Calculated properties

LaZnAsN [P63mc], neutral N-on-As antisite, 32-atom cell by HSEsol -> density of states within about 0.4 eV of the Fermi level 0.558 states/eV per atom
Sc₃MnS₆ [#146], substitutional Y on the Sc site (site 1 of 3), 1-in-9 replacement by r²SCAN+rVV10 -> density of states within about 0.4 eV of the Fermi level 0.254 states/eV per atom, spin polarisation near the Fermi level 98.53 %, net spin moment of the cell 12 μB, largest spin moment on one atom 4.046 μB